First-principles data

According to PBEsol, the band of the Zr-O stretch of OH bonded to Zr (the lower in wavenumber of 2 such; 2 modes per cell) at the reacting site before the step Zr-O-H* + Hf(NMe2)4 → Zr-O-Hf(NMe2)3* + HNMe2 (earlier: ZrCl4 binds at O-H and loses Cl as HCl, then H2O replaces the grafted group's Cl with OH, releasing HCl (three times)) on OH-terminated α-cristobalite SiO2(101) with 4.9 single Si-OH groups per nm² (cell covering 1.6 square nanometres) (remark: such values missed their lab check in r2SCAN+rVV10; less sure, as it couples to atoms that were held) has an intensity-weighted mean harmonic frequency of 562 cm⁻¹.